Task: estimate the PBEsol result for Mg2Pd3Bi (C2/m).
Answer: density of states within about 0.4 eV of the Fermi level 0.341 states/eV per atom

Q: What does PBEsol give for a (100)-oriented orthorhombic Si1 Sn1 surface (Pmna) (hydrogen-terminated film, 6.3 Å thick)?
A: The surface energy relative to the bulk and H2 molecules is 0.227 J/m².

Q: What does PBEsol give for the (110) surface of WIr3Co2 (C2/m) (5.1 Å film)?
A: The work function is 4.82 eV.

Task: estimate the HSE06 result for a (110)-oriented tetragonal Ga4 Pd1 Sc5 surface (P4/mmm) (t$_{film}$ = 7.0 Å).
Answer: theoretical band gap 0.00 eV

Q: What does r2SCAN give for orthorhombic Li2 Nb1 O6 Ta1 (Pmm2)?
A: The lattice constant a is 3.909 Å, the lattice constant b is 7.819 Å and the lattice constant c is 4.068 Å.

Q: What does LDA give for a (0001) film of Co3Zn2Ge2 (about 13 Å thick (on the ordered crystal's own axes))?
A: The work function is 4.50 eV.

Task: estimate the r2SCAN result for a (10$\bar{1}$0)-oriented hexagonal Au1 Pd2 Zn6 surface (P$\bar{6}$2m) (t$_{film}$ = 12.7 Å).
Answer: density of states within about 0.2 eV of the Fermi level 0.313 states/eV per atom

Task: estimate the PBEsol+DMFT result for layered perovskite Sr$_{2}$VO$_{4}$.
Answer: largest lasting moment of a d shell in the paramagnet 0.688 μB and largest instantaneous moment of a d shell 1.577 μB

Task: estimate the HSE06 result for a (010)-oriented orthorhombic In2 Ti1 surface (Cmmm) (t$_{film}$ = 13.1 Å).
Answer: density of states within about 0.2 eV of the Fermi level 0.351 states/eV per atom

Q: What does SCAN give for the (100) surface of Pb2SnSSe2 (Imm2) (6.3 Å film)?
A: The theoretical smallest direct gap is 0.562 eV.

Q: What does MS-PBEl give for a (10$\bar{1}$0)-oriented trigonal P1 S2 Y3 surface (P$\bar{3}$m1) (t$_{film}$ = 13.5 Å)?
A: The work function is 3.25 eV.

Q: What does MS2 give for a neutral silicon vacancy defect (v$_{\mathrm{Si}}$) (site 3 of 3) in monoclinic C1 Si3 Sn2 (Cm) (36-atom supercell, elemental reference states) (remark: doubtful: it includes the strain energy of another functional's geometry)?
A: The defect formation energy is 3.17 eV.

Task: estimate the sX-LDA result for a (100)-oriented monoclinic disodium cyanamide surface (C2/m) (t$_{film}$ = 9.5 Å) (remark: doubtful: it includes the strain energy of another functional's geometry).
Answer: surface energy 0.71 J/m2

Q: What does r2SCAN give for Pd2InGa (P63/mmc)?
A: The energy of formation is -0.61 eV/atom.

Q: What does HSE06 give for neutral cesium on the thallium site (Cs$_{\mathrm{Tl}}$) in rhombohedral Br2 Cs1 Tl1 (R$\bar{3}$m) (28-atom supercell, elemental reference states) (remark: doubtful: it includes the strain energy of another functional's geometry)?
A: The defect formation energy is -1.90 eV.

Task: estimate the HISS result for a neutral rubidium vacancy defect (v$_{\mathrm{Rb}}$) (14-fold site) in monoclinic As2 Rb3 (C2/c) (30 atoms/cell).
Answer: density of states within about 0.4 eV of the Fermi level 0.814 states/eV per atom